Relaxed structures from a DFT study of these cases:
- solid Ti(C15H21N3Si)(NMe2)2 (C15H21N3Si has SMILES Cc1c(C)c(C)[c-]([Si](C)(C)[N-]c2ncccn2)c1C); molecular crystal
- gaseous Ti(C15H21N3Si)(NMe2)2 (C15H21N3Si has SMILES Cc1c(C)c(C)[c-]([Si](C)(C)[N-]c2ncccn2)c1C)

They can include metastable forms, forms that only their symmetry keeps from distorting, and reference structures, such as a clean host or a free molecule. Many lattices were held, and may come from another functional.

The crystal (TiSiC19H33N5), relaxed in rev-vdW-DF2 with the lattice free:
{"group": "P2_1/c", "cell": {"a": 8.57, "b": 12.814, "c": 38.693, "beta": 99.49}, "sites": [["C", "4e", 0.0056, 0.6103, 0.3758], ["C", "4e", 0.0332, 0.2176, 0.9047], ["C", "4e", 0.0487, 0.6523, 0.8644], ["C", "4e", 0.0603, 0.1688, 0.2353], ["C", "4e", 0.0737, 0.731, 0.5328], ["C", "4e", 0.0743, 0.0963, 0.7316], ["C", "4e", 0.0781, 0.0051, 0.5737], ["C", "4e", 0.1039, 0.6808, 0.4015], ["C", "4e", 0.123, 0.7094, 0.8968], ["C", "4e", 0.1279, 0.7196, 0.5932], ["C", "4e", 0.1352, 0.2201, 0.9368], ["C", "4e", 0.164, 0.0632, 0.0452], ["C", "4e", 0.173, 0.0919, 0.5266], ["C", "4e", 0.1813, 0.6861, 0.6959], ["C", "4e", 0.1989, 0.0965, 0.3222], ["C", "4e", 0.2028, 0.6515, 0.4331], ["C", "4e", 0.2144, 0.2065, 0.8035], ["C", "4e", 0.2256, 0.5422, 0.4467], ["C", "4e", 0.2354, 0.6714, 0.9255], ["C", "4e", 0.2585, 0.2064, 0.3265], ["C", "4e", 0.2673, 0.0043, 0.8084], ["C", "4e", 0.2825, 0.7434, 0.4489], ["C", "4e", 0.2893, 0.1151, 0.8209], ["C", "4e", 0.2991, 0.562, 0.9293], ["C", "4e", 0.3168, 0.5377, 0.6792], ["C", "4e", 0.3181, 0.5816, 0.1694], ["C", "4e", 0.3322, 0.2016, 0.0699], ["C", "4e", 0.3431, 0.7321, 0.8054], ["C", "4e", 0.3654, 0.2423, 0.3562], ["C", "4e", 0.3819, 0.1469, 0.853], ["C", "4e", 0.3981, 0.2241, 0.6623], ["C", "4e", 0.4273, 0.6265, 0.0156], ["C", "4e", 0.4367, 0.1777, 0.3871], ["C", "4e", 0.4394, 0.7266, 0.8382], ["C", "4e", 0.4412, 0.2266, 0.7227], ["C", "4e", 0.4616, 0.6412, 0.5181], ["C", "4e", 0.4657, 0.0781, 0.8814], ["C", "4e", 0.4946, 0.542, 0.2226], ["H", "4e", 0.0051, 0.0098, 0.5943], ["H", "4e", 0.0315, 0.0398, 0.1115], ["H", "4e", 0.0346, 0.5609, 0.0561], ["H", "4e", 0.0387, 0.1762, 0.2065], ["H", "4e", 0.0469, 0.0417, 0.0308], ["H", "4e", 0.0513, 0.5948, 0.7652], ["H", "4e", 0.0529, 0.7006, 0.8411], ["H", "4e", 0.0548, 0.6639, 0.2555], ["H", "4e", 0.0727, 0.5841, 0.3553], ["H", "4e", 0.0768, 0.2126, 0.8798], ["H", "4e", 0.0771, 0.1334, 0.6359], ["H", "4e", 0.0798, 0.1028, 0.7035], ["H", "4e", 0.087, 0.6776, 0.6727], ["H", "4e", 0.0904, 0.0885, 0.334], ["H", "4e", 0.1017, 0.1498, 0.1377], ["H", "4e", 0.1105, 0.5787, 0.861], ["H", "4e", 0.124, 0.0949, 0.2416], ["H", "4e", 0.1278, 0.0215, 0.741], ["H", "4e", 0.1297, 0.0271, 0.5084], ["H", "4e", 0.1407, 0.5133, 0.3005], ["H", "4e", 0.1434, 0.6403, 0.7173], ["H", "4e", 0.1514, 0.0132, 0.9296], ["H", "4e", 0.1676, 0.0728, 0.2947], ["H", "4e", 0.1715, 0.1641, 0.5109], ["H", "4e", 0.1892, 0.7319, 0.2042], ["H", "4e", 0.1921, 0.0111, 0.0684], ["H", "4e", 0.198, 0.5326, 0.4734], ["H", "4e", 0.2008, 0.5154, 0.0861], ["H", "4e", 0.2133, 0.5502, 0.1795], ["H", "4e", 0.2141, 0.7367, 0.8033], ["H", "4e", 0.2169, 0.7149, 0.6171], ["H", "4e", 0.2357, 0.5261, 0.654], ["H", "4e", 0.2453, 0.5141, 0.9479], ["H", "4e", 0.2518, 0.0458, 0.0279], ["H", "4e", 0.2637, 0.2162, 0.9378], ["H", "4e", 0.2653, 0.0062, 0.1994], ["H", "4e", 0.2762, 0.6421, 0.1498], ["H", "4e", 0.2787, 0.5209, 0.904], ["H", "4e", 0.2863, 0.0402, 0.3354], ["H", "4e", 0.2978, 0.0747, 0.5379], ["H", "4e", 0.3131, 0.2219, 0.6378], ["H", "4e", 0.3143, 0.5509, 0.3293], ["H", "4e", 0.3261, 0.5137, 0.2858], ["H", "4e", 0.3395, 0.2156, 0.5776], ["H", "4e", 0.35, 0.1636, 0.4048], ["H", "4e", 0.35, 0.5185, 0.4479], ["H", "4e", 0.3676, 0.5162, 0.1557], ["H", "4e", 0.3751, 0.5565, 0.0021], ["H", "4e", 0.3763, 0.1538, 0.0934], ["H", "4e", 0.391, 0.7262, 0.8626], ["H", "4e", 0.3961, 0.073, 0.903], ["H", "4e", 0.3967, 0.5015, 0.2326], ["H", "4e", 0.4154, 0.1885, 0.0512], ["H", "4e", 0.4168, 0.6083, 0.6071], ["H", "4e", 0.4177, 0.5626, 0.5107], ["H", "4e", 0.4182, 0.6194, 0.0436], ["H", "4e", 0.4207, 0.1501, 0.9897], ["H", "4e", 0.4258, 0.0751, 0.2549], ["H", "4e", 0.4277, 0.563, 0.9387], ["H", "4e", 0.4309, 0.5018, 0.6772], ["H", "4e", 0.4398, 0.5186, 0.7896], ["H", "4e", 0.446, 0.1288, 0.4866], ["H", "4e", 0.4597, 0.7158, 0.0973], ["H", "4e", 0.4741, 0.1002, 0.3791], ["H", "4e", 0.4751, 0.6478, 0.5468], ["H", "4e", 0.4813, 0.502, 0.3725], ["N", "4e", 0.0766, 0.1017, 0.5543], ["N", "4e", 0.0858, 0.2257, 0.9676], ["N", "4e", 0.1278, 0.7404, 0.5019], ["N", "4e", 0.1718, 0.1729, 0.0546], ["N", "4e", 0.1829, 0.7267, 0.563], ["N", "4e", 0.3328, 0.6474, 0.6885], ["N", "4e", 0.337, 0.2245, 0.6919], ["N", "4e", 0.3789, 0.2227, 0.7528], ["N", "4e", 0.3988, 0.7326, 0.7752], ["N", "4e", 0.4332, 0.6233, 0.1979], ["Si", "4e", 0.1753, 0.2138, 0.7542], ["Si", "4e", 0.3297, 0.7494, 0.498], ["Ti", "4e", 0.0126, 0.7388, 0.9509], ["Ti", "4e", 0.4839, 0.2374, 0.8037]]}

A free molecule (19 C, 33 H, 5 N, 1 Si and 1 Ti atoms), relaxed in rev-vdW-DF2:
59
pbc="F F F"
H 4.243 -1.895 -3.508
H 0.149 -3.117 -4.12
H 2.569 -3.241 -4.859
H -2.048 -2.699 2.677
H -1.22 -1.245 3.298
H -0.292 -2.735 2.966
H 0.129 -3.404 0.632
H -0.62 -2.473 -0.697
H -1.649 -3.444 0.397
H -2.178 -0.155 -3.18
H -1.033 1.012 -2.491
H -2.799 1.319 -2.377
H -4.155 -0.246 -0.937
H -3.286 -1.468 0.039
H -3.416 -1.657 -1.739
H -1.634 0.676 4.168
H -2.912 0.488 2.949
H -2.508 2.098 3.569
H -3.488 1.986 0.905
H -2.751 2.938 -0.399
H -2.837 3.603 1.246
H 0.495 0.355 4.246
H 2.037 0.783 3.482
H 1.252 -0.757 3.093
H -0.904 3.337 -1.4
H 0.576 2.432 -1.779
H 0.668 3.901 -0.794
H 2.96 -1.133 1.606
H 4.015 0.296 1.783
H 4.22 -0.803 0.392
H 4.243 1.395 -1.355
H 3.559 2.774 -0.444
H 2.779 2.209 -1.941
N 2.816 -1.135 -2.224
N 0.528 -1.812 -2.565
C 3.175 -1.886 -3.263
C 0.932 -2.554 -3.597
C 2.262 -2.632 -4.011
C 1.487 -1.107 -1.903
N -0.902 -1.647 1.253
N -2.036 -0.193 -1.078
N 1.127 -0.31 -0.863
C -1.122 -2.089 2.609
C -0.753 -2.791 0.352
C -2.01 0.537 -2.331
C -3.276 -0.925 -0.916
C -2.074 1.129 3.269
C -2.666 2.679 0.665
C 1.062 0.306 3.305
C 0.06 3.002 -0.992
C 3.477 -0.334 1.055
C 3.308 1.878 -1.036
C -1.058 1.332 2.182
C -1.333 2.079 0.992
C 0.332 1.01 2.196
C -0.119 2.214 0.273
C 0.926 1.515 0.993
Si 2.299 0.682 0.006
Ti -0.605 -0.073 0.202
